{"formula": "rutile TiO2 with 2 Zn for Ti and 4 Ta for Ti in 12 formula units", "case": "lowest arrangement found, stress-free, space group Cmmm", "xc": "r2SCAN+rVV10", "remark": "not checked against measurements", "mean bond distance around Ti [Å]": 1.952, "shortest bond distance involving titanium [Å]": 1.885, "ECoN(Ti)": 5.8, "maximum titanium offset with respect to its site in the ideal structure [Å]": 0.09, "mean bond distance around Ta [Å]": 1.975, "shortest bond distance involving tantalum [Å]": 1.910}
{"formula": "α-PbO2-type TiO2 with 1 In and 1 V both substituting for Ti per 16 formula units", "case": "most stable arrangement identified, P1 cell fully relaxed at 0 GPa", "xc": "r2SCAN+rVV10", "remark": "not checked against measurements; the α-PbO2-type cell's phonons weren't tested", "mean bond distance around Ti [Å]": 1.938, "ECoN(Ti)": 5.5, "mean bond distance around V [Å]": 1.802, "ECoN(V)": 4.5, "mean bond distance around In [Å]": 2.116, "ECoN(In)": 5.9}